DFT results

Compound, Space group, Theory, Remark, Mixing energy relative to Ca₃GeO and Ca₃SiO in the Pm-3m structure [meV per atom]
Ca6SiGeO2, Fm-3m, DFT (LDA), doubtful: the cell and its end members may not have kept one structure, 0.001